La at the Σ7 (321)/[-111] symmetric tilt GB in bcc Mo, 0.93 nm² per solute atom | r2SCAN meta-GGA (remark: this method missed its lab check) | ΔE_seg for the most stable segregation site, bulk Mo substitutional reference (negative = attractive): -2.48 eV